compound & symmetry & case & method & result & experimental value \\
\hline
NiAs-type TiAs & - & - & DFT-PBEsol & density of states within about 0.2 eV of the Fermi level 0.802 states/eV per atom; mean Fermi velocity 2.996 10⁵ m/s; shear modulus (Hill average) 69.74 GPa; Young's modulus (Hill average) 176.9 GPa; elastic constant C11 178.6 GPa; elastic constant C12 72.03 GPa & - \\
LaAl2Sb2 & P-3m1 & on the lattice of LaAl2Ge2 & WC & density of states within about 0.2 eV of the Fermi level 0.599 states/eV per atom & - \\
rock salt NbC & - & - & DFT-PBEsol & density of states within about 0.2 eV of the Fermi level 0.361 states/eV per atom; mean Fermi velocity 8.204 10⁵ m/s; shear modulus (Hill average) 213.7 GPa; Young's modulus (Hill average) 524.9 GPa; elastic constant C11 718.8 GPa; elastic constant C12 123.3 GPa & shear modulus 167 GPa (average shear modulus), Young's modulus 580 GPa, C11 620 GPa (rock salt, single crystal), C12 200 GPa (rock salt, single crystal) \\
Lu & P6$_3$/mmc & under 1.5 GPa pressure & LAK & density of states within about 0.2 eV of the Fermi level 1.474 states/eV per atom; mean Fermi velocity 3.458 10⁵ m/s & - \\